Computed values

NCHCHN on the Al/Ni-terminated (110) surface of NiAl was studied in rev-vdW-DF2 (remark: this method missed its lab check), where its formation energy relative to NH₃(g), CH₄(g) and H₂(g) equals 2.73 eV.

Within r²SCAN+rVV10//rev-vdW-DF2, CHNH adsorbed on Co/Si-terminated CoSi(100) (remark: the same calculation in rev-vdW-DF2 missed its lab check; the slab's lower magnetic state isn't used) is found to have a formation energy relative to CH₄(g), NH₃(g) and H₂(g) of 1.31 eV.

CCHC(O)CHC adsorbed on Ru(0001) was studied in optB88-vdW//rev-vdW-DF2 (remark: the same calculation in rev-vdW-DF2 missed its lab check), where its formation energy relative to CH₄(g), H₂O(g) and H₂(g) equals 4.92 eV.

Within optB88-vdW//rev-vdW-DF2, MoH2Cp adsorbed on Mo(321) (remark: the same calculation in rev-vdW-DF2 missed its lab check) is found to have a ΔE_f (vs. Mo(s), CH₄(g), H₂(g)) of 2.75 eV.